MgAl2Te2Se2 (P1), at a temperature of 600 K / r2SCAN+rVV10 / lattice thermal conductivity κL of an individual 100 nm crystallite along the a axis 1.7 W/m·K / b-axis κph within one 100 nm crystallite 1.8 W/m·K / lattice thermal conductivity along the c axis within a single 100 nm grain 2.3 W/m·K
palladium phosphide sulfide (Pbcn), at a temperature of 600 K / r2SCAN+rVV10 / lattice thermal conductivity κL of an individual 100 nm crystallite along the a axis 0.83 W/m·K / b-axis κph within one 100 nm crystallite 7.3 W/m·K / lattice thermal conductivity along the c axis within a single 100 nm grain 9.1 W/m·K
Mg2CdTe3 (Cc), at a temperature of 300 K / r2SCAN+rVV10 / lattice thermal conductivity κL of an individual 100 nm crystallite along the a axis 2.0 W/m·K / b-axis κph within one 100 nm crystallite 1.8 W/m·K / lattice thermal conductivity along the c axis within a single 100 nm grain 2.1 W/m·K
niobium dioxide (C2/m), at a temperature of 600 K / DFT-r2SCAN / lattice thermal conductivity κL of an individual 100 nm crystallite along the a axis 3.5 W/m·K / b-axis κph within one 100 nm crystallite 4.8 W/m·K / lattice thermal conductivity along the c axis within a single 100 nm grain 3.1 W/m·K
SrCo2(AsO4)2 (P-1), at a temperature of 300 K / r2SCAN+U / lattice thermal conductivity κL of an individual 100 nm crystallite along the a axis 1.4 W/m·K / b-axis κph within one 100 nm crystallite 1.2 W/m·K / lattice thermal conductivity along the c axis within a single 100 nm grain 1.2 W/m·K
germanium monosulfide (P21/m), at a temperature of 300 K / r2SCAN+rVV10 / lattice thermal conductivity κL of an individual 100 nm crystallite along the a axis 2.4 W/m·K / b-axis κph within one 100 nm crystallite 6.3 W/m·K / lattice thermal conductivity along the c axis within a single 100 nm grain 1.4 W/m·K
Sr2Ag(BO3)2 (C2/m), at 600 K / DFT-r2SCAN / lattice thermal conductivity κL of an individual 100 nm crystallite along the a axis 0.77 W/m·K / b-axis κph within one 100 nm crystallite 1.7 W/m·K / lattice thermal conductivity along the c axis within a single 100 nm grain 1.4 W/m·K
NiU3O10 (P-1), at a temperature of 600 K / r2SCAN+U / lattice thermal conductivity κL of an individual 100 nm crystallite along the a axis 2.2 W/m·K / b-axis κph within one 100 nm crystallite 2.4 W/m·K / lattice thermal conductivity along the c axis within a single 100 nm grain 2.0 W/m·K
NaP2 (C2/m), at a temperature of 300 K / DFT-r2SCAN / lattice thermal conductivity κL of an individual 100 nm crystallite along the a axis 1.1 W/m·K / b-axis κph within one 100 nm crystallite 5.8 W/m·K / lattice thermal conductivity along the c axis within a single 100 nm grain 1.3 W/m·K
K4Be3O5 (C2/c), at a temperature of 300 K / DFT-r2SCAN / lattice thermal conductivity κL of an individual 100 nm crystallite along the a axis 0.85 W/m·K / b-axis κph within one 100 nm crystallite 3.1 W/m·K / lattice thermal conductivity along the c axis within a single 100 nm grain 0.91 W/m·K
Ce3MgAlS7 (P63), at a temperature of 300 K / DFT-r2SCAN / lattice thermal conductivity κL of an individual 100 nm crystallite along the a axis 1.1 W/m·K / b-axis κph within one 100 nm crystallite 1.1 W/m·K / lattice thermal conductivity along the c axis within a single 100 nm grain 1.8 W/m·K
ZnIrTaO6 (P42nm), at 300 K / DFT-r2SCAN / lattice thermal conductivity κL of an individual 100 nm crystallite along the a axis 3.9 W/m·K / b-axis κph within one 100 nm crystallite 3.9 W/m·K / lattice thermal conductivity along the c axis within a single 100 nm grain 3.3 W/m·K
NaNbSeS (P63mc), at a temperature of 600 K / DFT-r2SCAN / lattice thermal conductivity κL of an individual 100 nm crystallite along the a axis 5.0 W/m·K / b-axis κph within one 100 nm crystallite 5.0 W/m·K / lattice thermal conductivity along the c axis within a single 100 nm grain 1.2 W/m·K
6H-rubidium zinc fluoride, at a temperature of 300 K / DFT-r2SCAN / lattice thermal conductivity κL of an individual 100 nm crystallite along the a axis 1.7 W/m·K / b-axis κph within one 100 nm crystallite 1.7 W/m·K / lattice thermal conductivity along the c axis within a single 100 nm grain 1.7 W/m·K
Co2FeSnO6 (R3), at a temperature of 300 K / r2SCAN+U / lattice thermal conductivity κL of an individual 100 nm crystallite along the a axis 7.0 W/m·K / b-axis κph within one 100 nm crystallite 7.0 W/m·K / lattice thermal conductivity along the c axis within a single 100 nm grain 7.9 W/m·K
ZnMn2GaO6 (P1), at a temperature of 600 K / r2SCAN+U / lattice thermal conductivity κL of an individual 100 nm crystallite along the a axis 3.5 W/m·K / b-axis κph within one 100 nm crystallite 3.6 W/m·K / lattice thermal conductivity along the c axis within a single 100 nm grain 3.3 W/m·K